Simulation summary

NaLiC$_{2}$ (C2, monoclinic) by PW91 (remark: doubtful: it includes the strain energy of another functional's geometry) -> enthalpy of formation 0.12 eV atom⁻¹
delta′-niobium nitride by PBE -> enthalpy of formation -1.16 eV atom⁻¹ [experimental value: NbN (phase not stated): formation enthalpy = -235.1 kJ/mol (298 K)]
GaAlAsSb (P3m1, trigonal) by PBEsol -> enthalpy of formation -0.18 eV atom⁻¹
A15 trimolybdenum silicide by TPSS (remark: doubtful: it includes the strain energy of another functional's geometry) -> enthalpy of formation -0.34 eV atom⁻¹ [experimental value: formation enthalpy = -125.2 kJ/mol (single crystal, 298 K)]
K$_{6}$NbPSe$_{8}$ (R3, rhombohedral) by PBEsol -> enthalpy of formation -0.95 eV atom⁻¹
Ti$_{2}$TaNbRu$_{4}$ (P4/mmm, tetragonal) by rev-vdW-DF2 (remark: doubtful: it includes the strain energy of another functional's geometry) -> enthalpy of formation -0.50 eV atom⁻¹
ZrSn$_{2}$Se$_{6}$, free-standing 2D crystal by LDA -> enthalpy of formation -0.57 eV atom⁻¹
Zn$_{2}$Si$_{2}$C$_{3}$ (R3m, rhombohedral) by PBEsol -> enthalpy of formation 0.44 eV atom⁻¹